Simulation summary

Within PBEsol on r2SCAN+rVV10 geometries, a substrate-free Hf0.5Zr0.5O2 film 6 cation layers thick, cut parallel to the (-111) plane of the monoclinic P21/c crystal (Hf and Zr in alternate planes, bare, doped with 1 Ge for Hf per 44 Å² cell, dopants in the outermost cation layer) (remark: not checked against measurements) is found to have a ΔE_sol(Ge) (rutile GeO2 in, monoclinic HfO2 out) of 0.480 eV per Ge and a ΔE_vac(doped) − ΔE_vac(undoped) with ΔE_vac taken as dopant-side face minus far face of -0.17 eV.